Simulation summary

CoNiAs2 [P-3m1], (10-10) surface by RPBE => hydrogen adsorption energy calculated with the RPBE functional 0.04 eV
YPd6Ga4 (20-21) surface [P-6m2, #187] by RPBE => hydrogen adsorption energy calculated with the RPBE functional -0.41 eV, sulfur adsorption energy calculated with the RPBE functional -1.60 eV, RPBE adsorption energy difference E_ads(H) − E_ads(S) 1.19 eV